Mn2Fe2Co [R3m], (11-20) surface, 4.8 Å film by HSE06 (remark: doubtful) -> workfunction 3.86 eV
Rh3ScY2, (010) surface slab, film thickness ~14 Å, {110}-oriented with respect to the parent cubic axes, Co in place of the outermost Rh by HSE06 -> workfunction 3.13 eV
tetragonal NiMo4Ta5(110) [P4/mmm], t_film = 6.8 Å by HSE06 -> workfunction 4.81 eV
cubic Al12Si(001) [Im-3], t_film = 7.6 Å by HISS -> workfunction 4.15 eV
tetragonal Co5Rh4(100) [I4/mmm], t_film = 7.7 Å by rMS-RPBEl -> workfunction 4.43 eV
rhombohedral WNb2TaC4(11-20) [R3m], t_film = 4.7 Å by r2SCAN -> workfunction 4.22 eV
Si2C [I-4m2], (100) surface, 6.5 Å film by r2SCAN+rVV10 (remark: doubtful: the k-mesh, or the interpolation on it, may be too coarse) -> workfunction 4.58 eV
tetragonal NiLaGeN(100) [P4/nmm], t_film = 7.6 Å by r2SCAN -> workfunction 2.81 eV
tetragonal Zn3YCa2(110) [P4/mmm], t_film = 7.6 Å by r2SCAN+SOC -> workfunction 3.30 eV
Rh3Si [I4/mcm], (101) surface, 8.6 Å film by HSEsol -> workfunction 4.96 eV
trigonal Bi2La3Te(11-20) [P-3m1], t_film = 6.9 Å by LDA -> workfunction 3.54 eV
tetragonal ordered GaAs0.4Sb0.6(100) [I-4m2], t_film = 6.3 Å by PBEsol (remark: doubtful) -> workfunction 4.68 eV
orthorhombic MoTaS4 [Pmma], ultrathin sheet, layer count 2 by r2SCAN -> workfunction 6.14 eV
tetragonal Y2MgSe3(001) [I4/mmm], t_film = 8.6 Å by PBEsol -> workfunction 2.40 eV
monoclinic NiHf2Si2(010) [C2/m], t_film = 3.8 Å by r2SCAN -> workfunction 4.35 eV
In4ZnCa5, (110) surface slab, thickness ≈ 8 Å, Al substituted for the outermost In by HSE06 -> workfunction 3.41 eV
orthorhombic CoSe2(010), t_film = 17.2 Å by HSE06 -> workfunction 5.29 eV
trigonal Zr3YC2S2(11-20) [P3m1], t_film = 3.4 Å by PBEsol -> workfunction 3.39 eV
Ni3AuInBi [P3m1], (11-20) surface, 4.4 Å film by HSE06 -> workfunction 4.37 eV
Hf3FeRh2 [P4/mmm], (101) surface, 11.9 Å film by r2SCAN (remark: doubtful) -> workfunction 3.71 eV
trigonal Zn6RuCa2(0001) [P-3m1], t_film = 11.6 Å by r2SCAN -> workfunction 3.81 eV
monoclinic InAuPd4(100) [C2/m], t_film = 12.6 Å by vdW-DF-C09 -> workfunction 4.65 eV
tetragonal Sn2AuPdLa(100) [P4/nmm], t_film = 4.6 Å by HSE06 -> workfunction 4.20 eV
orthorhombic ZnRhCa(010) [Pnma], t_film = 8.7 Å by r2SCAN+SOC -> workfunction 3.39 eV
monoclinic Ir2Y5(001) [C2/c], t_film = 10.6 Å by r2SCAN+SOC -> workfunction 3.18 eV
WV2IrO8 [Imm2], (100) surface, 9.8 Å film by EV93 -> workfunction 4.55 eV
Zn3Au2Sc2, (100) surface slab, thickness ≈ 9 Å, indices referred to the ordered cell by HSE06 -> workfunction 3.64 eV
In2MgSr3, (110) surface slab, thickness ≈ 9 Å, Sn substituted for the outermost In by r2SCAN -> workfunction 3.12 eV
LaPdCd [P-62m], (10-10) surface, 19.8 Å film by PBEsol -> workfunction 3.00 eV
monoclinic ScIBr [P21/m], ultrathin sheet, layer count 4 by r2SCAN+D3(BJ) -> workfunction 3.26 eV
tetragonal Pd2TbGe2(100) [I4/mmm], t_film = 4.2 Å by r2SCAN -> workfunction 4.39 eV
rhombohedral Sn4AuPd2(0001) [R-3m], t_film = 9.2 Å by PBEsol -> workfunction 4.08 eV